[PBEsol+SOC] ThC, slab model of the (001) surface, ≈8-Å-thick layer: D(E) averaged from about 0.2 eV below to about 0.2 eV above EF = 0.353 states/eV per atom
[HSE06 hybrid DFT] TiAu4 (I4/m), (101) surface, 16.9 Å film: D(E) averaged from about 0.2 eV below to about 0.2 eV above EF = 0.315 states/eV per atom
[GGA-PBEsol] MgPtPdAl (F-43m, cubic), (110) surface plane, 8.7-Å-thick slab: D(E) averaged from about 0.2 eV below to about 0.2 eV above EF = 0.363 states/eV per atom
[HSEsol] La2In (Pnma, orthorhombic), (010) surface plane, 11.1-Å-thick slab: D(E) averaged from about 0.2 eV below to about 0.2 eV above EF = 1.122 states/eV per atom
[GGA-PBEsol] Zr4NbPd3, slab model of the (110) surface, ca. 7 Å thick, outermost palladium exchanged for platinum: D(E) averaged from about 0.2 eV below to about 0.2 eV above EF = 1.383 states/eV per atom
[rMS-RPBEl] PtPd4Bi, (010) film, about 8 Å thick (on the ordered crystal's own axes), with Au for the outermost Pd: D(E) averaged from about 0.2 eV below to about 0.2 eV above EF = 0.591 states/eV per atom
[GGA-PBEsol] CaLaSe2 (I41/amd, tetragonal), (001) surface plane, 11.9-Å-thick slab (remark: doubtful: the k-mesh, or the interpolation on it, may be too coarse): D(E) averaged from about 0.2 eV below to about 0.2 eV above EF = 0.359 states/eV per atom
[HSE06 hybrid DFT] Ti3SnC (P4/mbm), (100) surface, 8.9 Å film: D(E) averaged from about 0.2 eV below to about 0.2 eV above EF = 0.462 states/eV per atom
[DFT-LDA] W2ReS3Se3 (Cm, monoclinic): D(E) averaged from about 0.2 eV below to about 0.2 eV above EF = 0.529 states/eV per atom
[r2SCAN meta-GGA] V3W3Cr2 (Immm), (010) surface, 8.5 Å film (remark: doubtful): D(E) averaged from about 0.2 eV below to about 0.2 eV above EF = 0.750 states/eV per atom
[DFT-LDA] LaHf2Ir2 (I4/mmm, tetragonal), (100) surface plane, 8.9-Å-thick slab: D(E) averaged from about 0.2 eV below to about 0.2 eV above EF = 1.204 states/eV per atom
[HSE06 hybrid DFT] Pd2Zn5, slab model of the (100) surface, ca. 13 Å thick, outermost zinc exchanged for magnesium: D(E) averaged from about 0.2 eV below to about 0.2 eV above EF = 0.294 states/eV per atom
[DFT-LDA] IrCuZnGa, slab model of the (100) surface, ca. 10 Å thick, outermost copper exchanged for gold (remark: doubtful): D(E) averaged from about 0.2 eV below to about 0.2 eV above EF = 0.406 states/eV per atom
[GGA-PBEsol] V5Sn (Cmmm, orthorhombic), (100) surface plane, 6.5-Å-thick slab: D(E) averaged from about 0.2 eV below to about 0.2 eV above EF = 1.298 states/eV per atom
[GGA-PBEsol] TiNbCN (C2/m, monoclinic), (100) surface plane, 8.7-Å-thick slab: D(E) averaged from about 0.2 eV below to about 0.2 eV above EF = 0.418 states/eV per atom
[optB88-vdW] MgRuGa, slab model of the (110) surface, ca. 14 Å thick, outermost gallium exchanged for indium: D(E) averaged from about 0.2 eV below to about 0.2 eV above EF = 0.621 states/eV per atom